Calculated properties

SnP₂Se₃S₃ (No. 146); r²SCAN+rVV10; volume: 24 Å³ per atom